Computed values

At the MACE-MPA-0 (machine-learned potential) level, Na2AuPO4 in I-42m, No. 121 shows an average volume per atom of 14.2 Å^3/atom.
According to PBEsol, MgLaSc2Pt2 in C2/m, No. 12 has an average volume per atom of 21.2 Å^3/atom.
According to PBEsol, CdAs2 in I4_122, No. 98 (under uniaxial strain of +0.8% in the [001] direction) has an elastic strain energy of 0.294 meV per atom and a uniaxial tensile stress (negative in compression) of 0.480 GPa.
According to r2SCAN+SOC, Ti2Ru3IrAl2 in P4/mmm, No. 123 has a formation energy from the elements of -0.90 eV atom⁻¹.
According to PBEsol, TiIrAl2 in Cmmm, No. 65 (remark: doubtful: it relaxed to a cell whose proportions differ from the given one's by over 8%) has an average volume per atom of 14.7 Å^3/atom.
According to r2SCAN, ZrMo3CN in Imm2, No. 44 has a resistivity ρ at 300 K of 43.8 micro-ohm cm.
According to HSE06, BaY2ZnSe5 in I4/mcm, No. 140 has a formation energy from the elements of -1.84 eV atom⁻¹.
At the PET-OMAD-S (machine-learned potential) level, MgZrRu4 in F-43m, No. 216 (under biaxial strain of +2% in the (001) plane) shows a frequency of the lowest Γ-point optical mode (negative values denote imaginary frequencies) of 21.06 cm⁻¹.
At the rVV10 level, GeBiTe2Se in C2, No. 5 (under biaxial strain of +0.5% in the (001) plane) (remark: without LO-TO splitting) shows a top zone-centre optical mode of 272 cm⁻¹.
According to r2SCAN, Be3As2 in P6_3/mmc, No. 194 has a calculated min. direct gap of 2.426 eV.
At the PBEsol level, AlGa3P2Sb2 in C2 (-3% biaxial strain in the (100) plane) (remark: doubtful) shows a static dielectric constant of 14.8.
According to HISS+SOC, ordered Mg0.2Cd0.2Zn0.6Se in R3m, No. 160 has a calculated bandgap of 2.38 eV.
At the PBEsol level, Li3SbS3Te in R3m, No. 160 shows a me* of 0.59 m_0.
According to PBEsol, CdTi2C in R3m, No. 160 has a Debye temperature from elastic constants of 386.9 K.
At the LDA level, Pt4BP in P4/mmm, No. 123 shows an average volume per atom of 13.9 Å^3/atom.
At the SevenNet-l3i5 (machine-learned potential) level, Pd4AuCuSn2 in Amm2, No. 38 shows an average volume per atom of 16.8 Å^3/atom.
According to PBEsol+D3(BJ), RbGaGeBrCl5 in P1, No. 1 has a calculated bandgap of 2.71 eV.
According to PBEsol, ordered Ba0.5Sr0.5PbO2 in Cmmm, No. 65 (remark: doubtful) has a me* of 0.12 m_0.
At the PBEsol level, ordered NaBeAs0.25P0.75 in I4mm, No. 107 shows a static dielectric constant of 12.9.
At the r2SCAN level, TaNbRu3 in Cmcm, No. 63 (remark: without LO-TO splitting) shows a top zone-centre optical mode of 257 cm⁻¹.
At the LDA level, TeAsBr in P6_3mc, No. 186 (lattice fixed to that of TeAsCl) (remark: without LO-TO splitting) shows a top zone-centre optical mode of 252 cm⁻¹.
At the PET-OMat-S+D3(BJ) (machine-learned potential) level, SrCa2Cd3Se6 in C2, No. 5 (remark: doubtful: the cell and its end members may not have kept one structure) shows an energy of mixing ΔE_mix (reference states: SrCa5Se6 and SrCd5Se6, both in space group C2/m) of 22.40 meV per atom.
According to PET-OMat-S (machine-learned potential), CsKAg2ZrS4 in P2, No. 3 (under biaxial strain of -1.2% in the (010) plane) has an average volume per atom of 28.6 Å^3/atom.
At the rVV10 level, ordered InSe0.5S2.5 in P1, No. 1 (remark: doubtful) shows an orientationally averaged effective hole mass (harmonic average) of 1.417 m_0.
At the OFR2 level, Hf2Ge in I4/mcm, No. 140 (under uniaxial strain of +1% in the [110] direction) shows an average volume per atom of 18.9 Å^3/atom.
According to PBEsol+DMFT, TiHfSb in I4/mmm, No. 139 has a maximum PM-phase persistent d-shell moment of 0.377 μB, a highest instantaneous on-site magnetic moment of the d electrons of 1.716 μB and a quasiparticle mass enhancement factor m*/mb of 1.244.
According to PBEsol, MgYPdAg in F-43m has a formation energy from the elements of -0.53 eV atom⁻¹.
According to MACE-MPA-0 (machine-learned potential), CsAcTeSe in R3m, No. 160 (under uniaxial strain of +1% in the [11-20] direction) has an elastic strain energy of 0.552 meV per atom and a uniaxial tensile stress (negative in compression) of 0.404 GPa.
According to PET-MAD-S 1.6 (machine-learned potential), V2MoSi in Ama2, No. 40 has a formation energy from the elements of -0.51 eV atom⁻¹.
At the r2SCAN+D3(BJ)-ATM level, Li6OTe2 in P-3m1, No. 164 shows an orientationally averaged effective hole mass (harmonic average) of 0.467 m_0.
At the r2SCAN-L level, IrPTe in Pmn2_1, No. 31 shows an orientationally averaged effective hole mass (harmonic average) of 0.291 m_0.
At the PBEsol level, ordered MgSn0.5Ge0.5As2 in I-4, No. 82 (remark: doubtful) shows a static dielectric constant of 14.8.